Calculated properties

bare Cu(111), reaction Mn(EtCp)2 → C14H17Mn* + H* (by C-H scission; Mn(EtCp)2 = bis(ethylcyclopentadienyl)manganese), 0.88 nm² cell / optB88-vdW//r²SCAN+rVV10 (remark: r2SCAN+rVV10 missed its lab check on barriers; crowded by its periodic images; the gas's spin state is unsure) / ΔE‡ relative to the separated reactants: -1.62 eV
bare tungsten(110), reaction MoO2Br2 → MoO2Br* + Br* at a full inhibitor layer of bis(dimethylamino)dimethylsilane (bound by SiMe2(NMe2)2 → SiC4H12N* + C2H6N*; 1.3 per nm²), less one molecule per cell,, 1.48 nm² cell / rev-vdW-DF2//r²SCAN+rVV10 (remark: not checked against measurements; an unconfirmed saddle; other bonds change too) / ΔE‡ relative to the separated reactants: -4.32 eV / transition-state destabilization by the inhibitor (positive if raised), inhibited minus uninhibited surface at their respective best sites: 0.71 eV